Calculated properties

At the DFT-PBEsol level, the (100) face of Cs2PdHgCl6 (I4/mmm, no. 139) (3.7 Å thin film) shows an electron affinity of 4.1 eV.
At the PBEsol+D3(BJ) level, a sheet of CaTlTeI (remark: doubtful) shows an electron affinity of 3.6 eV.
According to DFT-HSE06, the (11-20) face of Li2Ba2SbBi (P-6m2, no. 187) (12.3 Å thin film) has an electron affinity of 2.6 eV.
According to WC, a (100) film of Pb4CdTe5 (approx. thickness: 8 Å, orientation: {322} (parent cubic basis), substitution: Se for outermost Te) has an electron affinity of 4.1 eV.
According to DFT-PBEsol, the (010) face of MgPb2Sn2Se5 (Imm2, no. 44) (12.0 Å thin film) has an electron affinity of 3.6 eV.
At the DFT-r2SCAN level, the (0001) surface of hexagonal K3Bi (P63/mmc) (16.3 Å film) shows an electron affinity of 1.8 eV.
According to HSEsol, the (11-20) face of MgHg3Te4 (R3m, no. 160) (6.9 Å thin film) has an electron affinity of 3.9 eV.
At the r2SCAN+rVV10 level, the (110) face of SrBiO2Br (P21/m, no. 11) (10.8 Å thin film) shows an electron affinity of 2.6 eV.
According to BEEF-vdW, the (010) surface of Ta2SnO6 (C2/m) (7.7 Å film) has an electron affinity of 3.3 eV.
According to HSEsol, the (101) surface of AgAlSe2 (P42/m) (4.3 Å film) has an electron affinity of 3.2 eV.
At the DFT-r2SCAN level, the (100) face of Ag2GeS3 (Imm2, no. 44) (5.7 Å thin film) shows an electron affinity of 4.4 eV.
According to DFT-HSE06, the (11-20) face of CsICl6 (R-3m, no. 166) (20.0 Å thin film) has an electron affinity of 4.6 eV.
At the DFT (LDA) level, a sheet of SnPS3 (R-3, no. 148) (3-layer-thick film) shows an electron affinity of 4.5 eV.
According to N12-SX, the (10-10) face of Rb2AgCoCl6 (P-3m1, no. 164) (11.8 Å thin film) has an electron affinity of 3.0 eV.
At the r2SCAN+rVV10 level, a sheet of W2SeTe3 (Pmc21, no. 26) (3-layer-thick film) (remark: doubtful) shows an electron affinity of 3.6 eV.
At the DFT-PBEsol level, the (100) face of NaAg2Cl3 (I4/mmm, no. 139) (7.8 Å thin film) shows an electron affinity of 3.7 eV.
At the r2SCAN+rVV10 level, the (110) face of half-Heusler VRuSb (8.4 Å thin film) shows an electron affinity of 4.3 eV.
At the DFT (LDA) level, the (010) surface of MnBiS2Cl (Pnma) (7.7 Å film) (remark: not the ground state) shows an electron affinity of 4.3 eV.
At the DFT-PBEsol level, a sheet of Na2PdCl6 (R-3) (2 layers) shows an electron affinity of 5.9 eV.
According to r2SCAN+D3(BJ), a sheet of Li2HfCl6 (R-3) (3 layers) has an electron affinity of 3.8 eV.
According to DFT-r2SCAN, the (11-20) surface of CdGaSbSe (R3m) (10.8 Å film) has an electron affinity of 3.8 eV.
At the DFT-r2SCAN level, the (110) face of TiSnS4 (Imma, no. 74) (5.0 Å thin film) shows an electron affinity of 5.1 eV.
At the DFT-PBEsol level, the (100) face of HgTl4S2 (P-1, no. 2) (15.5 Å thin film) shows an electron affinity of 3.5 eV.
At the DFT-r2SCAN level, the (100) face of Cs4RhO4 (I4/m, no. 87) (4.3 Å thin film) (remark: not the ground state) shows an electron affinity of 1.0 eV.